DFT results

Calculations on a C atom (in a molecule with no bond to the surface; bonded to O and 2 C; one of 2 alike) of intact adsorbed acetylacetone (enol) on α-cristobalite SiO2 (101) with a trimethylsiloxy grafting density of 2.4 nm⁻² and a surface OH density of 2.4 nm⁻² (coverage 0.61 per nm²) with HSE06 ΔSCF on r2SCAN+rVV10 geometries (remark: not checked against measurements; one of several forms of this termination; at best metastable, as a reacted form is lower) yield a C 1s BE shift vs. C bound to O and 2 C in Hacac vapor, r(C–O) 1.25 Å, r(C–C) 1.43–1.50 Å of -0.42 eV.
Calculations on a C atom (in C3H9HfNO; bonded to 3 H and N) of the adsorbed product of the step (O)2Hf(NEtMe)2* + H2O → (O)2Hf(NEtMe)(OH)* + HNEtMe (earlier: Hf(NEtMe)4 binds at O-H and loses NEtMe as HNEtMe, then the grafted group loses NEtMe as HNEtMe to another O-H) on hydroxylated monoclinic HfO2(-111), with 2.3 terminal OH and 2.3 bridging OH per nm² (coverage 0.76 per nm²) with HSE06 ΔSCF on r2SCAN+rVV10 geometries (remark: not checked against measurements; the product may have lower forms) yield a C 1s core-level shift (CLS) vs. C bonded to 3 H and N in gas-phase TEMAH, averaged over 4 such atoms of -0.17 eV.